Calculated properties

## beta-NaFeO2-type magnesium silicon nitride
r2SCAN results
volume: 10.6 Å³/atom